Calculated properties

Task: estimate the DFT (r2SCAN) result for the (112) facet of Au4MnSc in No. 123.
Answer: work function 3.9 eV

Q: What does r2SCAN+rVV10 give for the (211) surface of Co2CrGe in Fm-3m?
A: The work function is 4.3 eV.

Task: estimate the DFT (r2SCAN) result for the (110) facet of O6Re2Ru in No. 136.
Answer: work function 5.5 eV

Q: What does DFT (r2SCAN) give for the (10-11) facet of NiAs-type NiTe?
A: The work function is 4.7 eV.